DFT results

According to HSE, the P_N defect in Mn6CN2 [P-31m] (1 of 6 replaced) has an electronic DOS in a window of about ±0.4 eV centered on the Fermi energy of 0.341 states/eV per atom, a near-E_F spin polarization of -25.33 %, a total magnetization of the cell of 56.86 μ_B and a largest on-site spin moment of 3.244 μ_B.
At the GGA-PBEsol level, NaTl2CrCl6(11-20) [P-3m1] (10.3 Å slab) shows a magnetic moment per atom of 0.30 μB/atom.
At the r2SCAN+SOC level, LaPdGe2 [Cmcm] (remark: doubtful: it includes the strain energy of another functional's geometry) shows a formation energy of -0.89 eV/atom.
At the DFT-LDA level, the B_i[0] defect in Nb2Cr [I4/mmm] (27-atom simulation cell, Nb-rich chemical potentials) (remark: doubtful: it includes the strain energy of another functional's geometry) shows a ΔE_f of -0.29 eV.